r²SCAN + T-matrix and Boltzmann transport predicts that the C_O defect in monoclinic gallia (threefold (two tetrahedral Ga neighbors) O site, charge -1, 1 unpaired electron, no free-carrier scattering, 1e20 defects/cm³, axes b < c < a) (remark: this method missed its lab check on dopants that give free carriers; the defect's scattering is probably a little low; leaves out scattering by the defect's spin or reorientation) has an a-axis phonon thermal conductivity at room temperature of 13.7 W m-1 K-1, a κ_L along b at room temperature of 21.8 W m-1 K-1 and a κ_ph (⊥ ab, T = 300 K) of 17.6 W m-1 K-1.
PBEsol (partly with r²SCAN force constants) + T-matrix and Boltzmann transport gives the Ge_Zn defect in ZnTe (zinc telluride) (neutral defects at 1e20 cm⁻³) (remark: the same calculation in r2SCAN missed its lab check; from a small supercell, whose images affect the defect strongly) a lattice contribution to thermal conductivity at room temperature including boundary scattering with L_b = 20 nm of 2.24 W m-1 K-1, a lattice contribution to thermal conductivity at room temperature including boundary scattering with L_b = 100 nm of 3.84 W m-1 K-1 and a lattice contribution to thermal conductivity at room temperature including boundary scattering with L_b = 1000 nm of 5.61 W m-1 K-1.
HSE06 (partly with r²SCAN force constants) + T-matrix and Boltzmann transport gives the Co_Zn defect in rhombohedral ZnInGaO₄ (indium gallium zinc oxide) [R3m, No. 160] (ordered structure, charge state +1, 4 unpaired electrons, phonon-carrier scattering neglected, defect concentration 1×10²⁰ cm⁻³, directionally averaged) (remark: the same calculation in r2SCAN missed its lab check on dopants that give free carriers; leaves out scattering by the defect's spin or reorientation; the change in the bonds probably reaches beyond the atoms calculated; the real, disordered material conducts heat much less well) a lattice thermal conductivity at room temperature with defect scattering from the mass difference only of 24.6 W m-1 K-1.
r²SCAN + T-matrix and Boltzmann transport predicts that the Ruᵢ defect in Si (silicon) (neutral defect with 2 unpaired electrons, concentration 1 × 10²⁰ cm⁻³) (remark: this method missed its lab check; leaves out scattering by the defect's spin or reorientation) has a κ_L (300 K, massless defect, IFC perturbation only) of 128 W m-1 K-1.
HSE06 (partly with r²SCAN force constants) + T-matrix and Boltzmann transport predicts that the Li_In defect in c-indium sesquioxide (In site of C2 symmetry, charge state +1, 1 unpaired electrons, carrier scattering excluded) (remark: the same calculation in r2SCAN missed its lab check on dopants that give free carriers; the defect's scattering is probably a little low; leaves out scattering by the defect's spin or reorientation; rough, as an atom is too loosely held to be harmonic) has a lattice contribution to the thermal conductivity at room temperature with 1 × 10¹⁷ defects per cm³ of 12.8 W m-1 K-1, a k_L (300 K, defect conc. 1e18 cm⁻³) of 12.7 W m-1 K-1, a lattice heat conductivity for 1 × 10¹⁹ defects per cubic centimeter at room temperature of 12.3 W m-1 K-1 and a κ_latt(300 K) at a defect concentration of 1×10²⁰ cm⁻³ of 10.0 W m-1 K-1.
PBEsol (partly with r²SCAN force constants) + T-matrix and Boltzmann transport predicts that the Mg_Hf defect in monoclinic hafnium dioxide (charge +1, 1 unpaired electron, no free-carrier scattering, 1e20 defects/cm³, axes a < b < c) (remark: the same calculation in r2SCAN missed its lab check on dopants that give free carriers; the defect's scattering is probably a little low; leaves out scattering by the defect's spin or reorientation; the host's anharmonic force constants fit less well than usual; rough, as a distortion around the defect is nearly unstable) has an a-axis phonon thermal conductivity at room temperature of 8.21 W m-1 K-1, a κ_L along b at room temperature of 8.66 W m-1 K-1 and a κ_ph (⊥ ab, T = 300 K) of 7.25 W m-1 K-1.
r²SCAN + T-matrix and Boltzmann transport predicts that Co on Si's site in 3C-SiC [F-43m] (neutral, 1 unpaired electron) (remark: this method missed its lab check; leaves out scattering by the defect's spin or reorientation; rough, as it's largely extrapolated to long waves; rough, as its spin state depends on the k-points; rough, as a distortion around the defect is nearly unstable) has a κ_L at room temperature with 1 × 10²¹ defects/cm³ of 16.5 W m-1 K-1.
r²SCAN + T-matrix and Boltzmann transport gives interstitial F in zinc-blende AlAs [F-43m] (charge -1, no free-carrier scattering) (remark: this method missed its lab check on dopants that give free carriers; the defect's scattering is probably a little low) a lattice contribution to the thermal conductivity at room temperature with 1 × 10¹⁷ defects per cm³ of 100 W m-1 K-1, a k_L (300 K, defect conc. 1e18 cm⁻³) of 98.3 W m-1 K-1, a lattice heat conductivity for 1 × 10¹⁹ defects per cubic centimeter at room temperature of 83.5 W m-1 K-1, a κ_latt(300 K) at a defect concentration of 1×10²⁰ cm⁻³ of 45.1 W m-1 K-1 and a κ_L at room temperature with 1 × 10²¹ defects/cm³ of 17.5 W m-1 K-1.